DFT results

Crystal  Symmetry  System  Method  Remark  Result
Lu1 Sb1 Te1  I4/mmm, no. 139  -  r2SCAN  -  lowest q = 0 optical phonon frequency ν_opt (minus sign if imaginary) -41.36 cm^-1
C2 S1 Sc4 Se1  P-6m2, no. 187  -  r2SCAN  -  cell volume per atom 16 Å^3/atom
Ag2GaAlS4  I-4  -  PBEsol  without LO-TO splitting  top zone-centre optical mode 426 cm^-1
Nb-Ru compound Nb₅Ru  P4/mmm, no. 123  uniaxial [100] strain of +1.6%, laterally clamped  r2SCAN  -  mean nearest-neighbour (NN) spacing 2.819 Å; shortest Nb nearest-neighbour distance 2.791 Å; maximum first-shell bond length around niobium 3.349 Å
BaYNO  P4/mmm  -  HSE06  -  theoretical minimum direct band gap 0.923 eV
LiBaP  P4/nmm  -  HSE03  -  theoretical minimum direct band gap 0.692 eV
magnesium cyanamide  P6₃/mmc, no. 194  shear strain of +2.25% between the [1-100] and [0001] directions  LDA  -  theoretical energy band gap 3.5 eV
ordered AlAs₀.₂₅Sb₀.₇₅  Amm2, no. 38  -  PET-OMat-S (machine-learned potential)  -  cell volume per atom 28 Å^3/atom
Cd2 Mg2 S3 Te1  R3m, no. 160  -  PBEsol  -  lowest q = 0 optical phonon frequency ν_opt (minus sign if imaginary) 30.56 cm^-1
Cu2 O3 Si1  Cmc2₁, no. 36  -  GW (G0W0@r2SCAN)  -  theoretical minimum direct band gap 3.072 eV
ordered GaP₀.₈₇₅As₀.₁₂₅  R3m, no. 160  -  r2SCAN  -  lowest q = 0 optical phonon frequency ν_opt (minus sign if imaginary) 40.25 cm^-1; lattice thermal conductivity (κxx + κyy + κzz)/3 at 300 K 49.84 W/mK; in-plane (⊥ c) lattice thermal conductivity at 300 K 56.51 W/mK; c-axis lattice thermal conductivity at 300 K 36.49 W/mK; orientation-averaged phonon thermal conductivity at 300 K for isotopically pure material 52.66 W/mK
Sr₄ZrPb₃O₁₂ (strontium zirconium lead oxide)  P-1, no. 2  (010) biaxial strain, ε∥ = +1.6%, ε⊥ = 0  PBEsol  doubtful  mean clamped-ion dielectric constant 5.945; long-wavelength index of refraction (isotropic average) 2.438
As1 Rh1 Se1  P2₁3, no. 198  -  PET-MAD-S 1.6 (machine-learned potential)  -  ΔHf -0.7 eV atom⁻¹
tetragonal lead titanate  -  (110) biaxial strain, ε∥ = +2%, ε⊥ = 0  r2SCAN  -  E(ε) − E(0) 6.796 meV per atom; average in-plane stress (tensile positive) 3.900 GPa
TiTa2W5  I4/mmm  -  EAM (force field)  -  lowest q = 0 optical phonon frequency ν_opt (minus sign if imaginary) 95.25 cm^-1
Ti-Mo compound Ti₂Mo  P4/mmm, no. 123  -  MACE-MPA-0 (machine-learned potential)  -  cell volume per atom 16 Å^3/atom